* MgMnGe, slab cut parallel to the (100) plane, about 8 Å thick, with In for the outermost Mg: LDA work function 4.71 eV
* Cd2SnGeAs4 (I-42m, tetragonal), (100) surface, 8.8 Å film: LDA (remark: doubtful: the gap is so narrow that the bands may be crossed or inverted) theoretical smallest direct gap 0.062 eV
* wurtzite-stannite Cu2MnGeS4, neutral Ge_Mn center, 32-atom cell, from the pure elements: r²SCAN+rVV10 defect formation energy 2.64 eV
* NiCu6 (C2/m, monoclinic), (001) surface, 22.5 Å film: r²SCAN (remark: doubtful: it includes the strain energy of another functional's geometry) surface energy 1.84 J/m²
* Rb2SnBr2Cl4 (I4/mmm, tetragonal): HSE06 theoretical band gap 3.41 eV
* Hf6Zr2N (Fm-3m, cubic), (111) surface, 20.6 Å film: r²SCAN work function 4.52 eV
* InGa3BP5 (R3m, rhombohedral), (11-20) surface, 3.8 Å film: rev-vdW-DF2 ionization potential 5.51 eV
* vanadium (Im-3m, cubic), Ti_V center, 1 in 32: HSE06 density of states within about 0.4 eV of the Fermi level 1.227 states/eV per atom